DFT results

## ordered BiBr$_{0.5}$Cl$_{2.5}$ (space group C2, no. 5)
r2SCAN+rVV10 results
density: 4.76 g/cm³
cohesive energy: 2.77 eV/atom

## Ta3Ru4Ga (space group Im-3m)
r²SCAN results
density: 13.92 g/cm³
cohesive energy: 6.92 eV/atom
states at Fermi level: 0.738 per eV per atom

## Bi2O2(TeO3) (space group Aem2)
r2SCAN+D4 results
density: 7.90 g/cm³
energy above competing phases: -18 meV/atom
lab value: density = 7.78 g/cm³ (smirnite, specific gravity)

## columbite-type MgO$_{6}$V$_{2}$
r2SCAN+rVV10 results
density: 4.11 g/cm³
energy above competing phases: -13 meV/atom
cohesive energy: 5.90 eV/atom

## K$_{4}$Na$_{2}$O (space group I4/mmm, no. 139)
rev-vdW-DF2 results
density: 1.21 g/cm³
states at Fermi level: 0.302 per eV per atom

## AgLaO$_{2}$ (space group P2$_{1}$/c, no. 14)
r²SCAN results
density: 6.74 g/cm³
energy above competing phases: 38 meV/atom
cohesive energy: 5.47 eV/atom

## BaF$_{7}$LaPb (space group Imm2, no. 44)
r²SCAN results
density: 6.41 g/cm³
energy above competing phases: 63 meV/atom
cohesive energy: 5.27 eV/atom

## Nb$_{2}$O$_{7}$Ra$_{2}$ (space group Cmc2$_{1}$, no. 36)
r²SCAN results
density: 7.08 g/cm³
energy above competing phases: 14 meV/atom